{"formula": "single In-for-Cu substitution in the uppermost atomic plane of Cu(100)", "xc": "r2SCAN+rVV10 on rescaled rev-vdW-DF2 geometries", "remark": "the same calculation in rev-vdW-DF2 missed its lab check on pure metals", "substitution energy of In for Cu (In referenced to gas-phase InH3 minus 3/2 H2, Cu to solid Cu) [eV]": -2.92, "E_seg (vs. equivalent site 5.4 Å deep, negative when this site is preferred) [eV]": -1.22}
{"formula": "reaction CoF(NH2)(g) + e⁻ → CoF(g) + NH2⁺(g) + 2e⁻", "xc": "ωB97M-V//ωB97X-D3(BJ)", "remark": "not checked against measurements; a ground state's spin is unsure; spin-contaminated", "thermodynamic threshold energy at 0 K [eV]": 14.55}
{"formula": "abstraction GeCl4(g) + SiH3(g) → GeCl3(g) + SiH3Cl(g)", "xc": "ωB97M-V//ωB97X-D3(BJ)", "κ_Eck at 100 °C for the highest-lying TS": 1.1, "κ_Eck at 200 °C for the highest-lying TS": 1.1, "κ_Eck at 300 °C for the highest-lying TS": 1, "κ_Eck at 400 °C for the highest-lying TS": 1}
{"formula": "Pd/Si-terminated Fe2P-type Pd2Si(0001) with a flat, clean surface", "case": "cut with its top layer 1.75 Å above the next (Pd/Si) layer, termination variant 1, primitive surface cell", "xc": "LAK + Boltzmann transport", "remark": "the same calculation in r2SCAN missed its lab check on pure metals", "diffuse scattering fraction 1 - p (0 for specular scattering)": 0.055, "surface-scattering contribution to the resistivity–thickness product per surface, thick-film limit [μΩ cm nm]": 2.63, "pre-relaxation diffuseness 1 - p of electron scattering (0 if perfectly specular)": 0.095, "thickness-normalised excess resistivity Δρ·d for one surface of a thick film, 100% diffuse scattering [μΩ cm nm]": 48.09}